## InSc6YN8 (space group Cmmm, orthorhombic), +4.5% biaxial strain parallel to (001)
GGA-PBE results
lattice parameter along the a axis: 6.784 angstrom
b-axis lattice constant: 9.636 angstrom
cell length c: 6.370 angstrom
ρ: 4.669 g cm⁻³
nearest-neighbor distance averaged over all atoms: 2.314 angstrom
minimum first-shell distance around Sc: 2.277 angstrom

## gamma-dicobalt silicate, +1.5% biaxial strain parallel to (001)
GGA-PBE results
remark: doubtful
strain perpendicular to the (001) plane: -1.366 %

## BiLiSCl2 (space group Cmcm, orthorhombic)
PBE+D3 results
calculated direct band gap: 2.449 eV

## h-boron nitride, -2% biaxial strain parallel to (0001)
GW (G0W0@PBE) results
calculated electronic band gap: 5.33 eV
observed: unstrained BN (hexagonal, P63/mmc): band gap = 6.4 eV (approximate)

## Mg4As2Te (space group P4/mmm, tetragonal)
MACE-MPA-0 (machine-learned potential) results
min. optical phonon freq. at Γ (imag. as negative): -30.43 cm⁻¹

## SrMgAgN (space group F-43m)
GGA-PBEsol results
min. optical phonon freq. at Γ (imag. as negative): -193.3 cm⁻¹

## Zr2P2ClBr, ultrathin sheet, isotropic in-plane strain of +2%
GGA-PBEsol results
remark: doubtful
CBM depth below vacuum: 4.04 eV

## HfZrO4 (hafnium zirconate) (space group Cmmm, orthorhombic), sheared by +4.5% between the [100] and [010] axes
LDA (VWN) results
calculated electronic band gap: 3.49 eV

## AgInO (space group Pma2, orthorhombic), uniaxial strain ε = -1.6% along [010]
rev-vdW-DF2 results
calculated electronic band gap: 0.00 eV

## Ge4SSeTe2 (space group C2/m, monoclinic)
PBEsol0 results
calculated electronic band gap: 0.83 eV

## rock-salt tin monophosphide, uniaxial strain ε = -4.5% along [001]
vdW-DF2 results
remark: without LO-TO splitting
highest-frequency Γ mode without LO–TO splitting: 157 cm⁻¹

## Sn4ZrS10 (space group P-3m1, trigonal), +1.6% biaxial strain parallel to (0001)
HSE06@PBE results
calculated direct band gap: 2.250 eV